DFT results

Q: What does hybrid DFT (HSE06) give for LiScIrSb (F-43m) (remark: doubtful: it includes the strain energy of another functional's geometry)?
A: The ΔHf is -0.99 eV/atom.

Task: estimate the MACE-MPA-0 (machine-learned potential) result for SrAs2Se4 (P1, triclinic).
Answer: ΔHf -0.63 eV/atom